Calculated properties

Task: estimate the PBEsol on r²SCAN geometries result for the intrinsic I2 fault on the (0001) plane in cadmium sulfide (CdS) [P6₃mc] (biaxially compressed by 2% in the plane) (remark: not checked against measurements).
Answer: planar fault energy 5.0 mJ/m²

Q: What does PBEsol on r²SCAN geometries give for the (111) coherent twin boundary in SiC [F-43m] (twinned by rotation, not reflection, normal strain −3%, stress held constant and its work counted) (remark: not checked against measurements)?
A: The planar fault energy is -3.2 mJ/m².